Calculations on monoclinic Ta₂Nb₄C₃As₃ in C2/c with r²SCAN yield an occupation n_5d per Ta atom of 3.9, an occupation n_4d per Nb atom of 4.1, an occupied Nb 4d band centre relative to EF of -3.80 eV, an occupation n_2p per C atom of 3.2, an occupied C 2p band centre relative to EF of -4.92 eV and an occupation n_4s per As atom of 1.5.
With r²SCAN, we obtain for tetragonal YPt₉Ga₂ in P4/mmm a G-modulus of 69.6 GPa, an E of 189 GPa, a Poisson coefficient of 0.36, a crystal density of 17.5 g/cm3, a bulk modulus of elasticity of 217 GPa and a universal anisotropy index A^U of 0.32.
With r²SCAN, we obtain for orthorhombic Rb₂BiWO₄(PO₄) in Ibca a r2SCAN band gap without spin-orbit coupling of 4.44 eV.
Calculations on monoclinic ordered YSn₀.₅Si₀.₅ in P2₁/m with r²SCAN yield an unscreened Drude ħω_p of 3.49 eV, a lowest principal unscreened plasma frequency of 1.64 eV, a lowest plasmon energy of 14.26 eV, an αs (opaque sample) of 52 %, a luminous transmittance T_lum for a 10 nm thin film of 30 % and a spectral width of the hyperbolic regime of 0.26 eV.
With r²SCAN, we obtain for tetragonal Ti₅SiB₂ in I4/mcm (remark: metallic, and in good metals electrons carry most of the heat) a K/G of 1.56, a P-wave velocity VP of 8.21 km/s, a transverse speed of sound of 4.83 km/s, a Debye velocity of 5.35 km/s, a T_Debye of 671 K and a minimum lattice contribution to the thermal conductivity of 1.8 W/m-K.
Calculations on tetragonal Rb₂WOCl₅ in I4mm with r2SCAN+U+rVV10 yield an EFG tensor eigenvalue Vzz for O of -5.58 ×10²¹ V/m², an O quadrupolar asymmetry parameter ηQ of 0.00, a magnitude of the O quadrupole coupling constant of 3.45 MHz and a highest NQR transition frequency for O of 1.04 MHz.
Calculations on monoclinic BiN₂F₃ in P2₁/m with r2SCAN+rVV10 yield a K/G of 1.74, a P-wave velocity VP of 2.13 km/s, a transverse speed of sound of 1.21 km/s, a Debye velocity of 1.35 km/s, a T_Debye of 155 K and a minimum lattice contribution to the thermal conductivity of 0.38 W/m-K.
Calculations on tetragonal CrRh₃Zn₂ in P4/mmm with r²SCAN yield an elastic constant C11 of 257 GPa, an elastic constant C12 of 165 GPa, an elastic constant C13 of 175 GPa, an elastic constant C33 of 250 GPa, an elastic constant C44 of 123 GPa and an elastic constant C66 of 126 GPa.
With r2SCAN+rVV10, we obtain for monoclinic RbBiCdSe₃ in P2₁/m a closest Cd–Se contact distance of 2.63 Å, a closest Bi–Se contact distance of 2.74 Å and a closest Rb–Se contact distance of 3.45 Å.
Calculations on hexagonal Sr₂Pd₃Ag in P6₃/mmc with r²SCAN yield a Sr 4d PDOS at EF (states/eV/Sr atom) of 0.33, a Pd 4d PDOS at EF (states/eV/Pd atom) of 0.19 and an Ag 4d PDOS at EF (states/eV/Ag atom) of 0.052.
Calculations on BaSrSi4 in C2221 with r²SCAN yield a mean atoms-in-molecules (AIM) basin volume for Ba of 26.4 Å³, a mean atoms-in-molecules (AIM) basin volume for Sr of 20.1 Å³ and a mean atoms-in-molecules (AIM) basin volume for Si of 25.0 Å³.
With r²SCAN, we obtain for tetragonal Ba₂Pt₄AgGa₃ in P4̄m2 an interband part of Im ε(ω) at a photon energy of 3 eV of 9.8 and an interband part of Im ε(ω) at a photon energy of 5 eV of 4.8.
Calculations on rhombohedral RbPt₂Se₃ in R3̄m with r2SCAN+rVV10 yield a bulk modulus B of 34 GPa.
With r2SCAN+U, we obtain for pyrochlore Mn₂In₂O₇ an electron effective mass m* of 0.40 m_0.
Calculations on monoclinic La₂Co₂Ga₂C in C2/m with r²SCAN yield a closest Co–C contact distance of 1.76 Å, a closest Co–Ga contact distance of 2.39 Å and a closest La–C contact distance of 2.76 Å.
With r2SCAN+rVV10, we obtain for La5SnSb4 in I4/m an unscreened Drude ħω_p of 2.40 eV, a lowest principal unscreened plasma frequency of 2.12 eV, a lowest plasmon energy of 9.73 eV, an αs (opaque sample) of 62 %, a luminous transmittance T_lum for a 10 nm thin film of 45 % and a spectral width of the hyperbolic regime of 0.00 eV.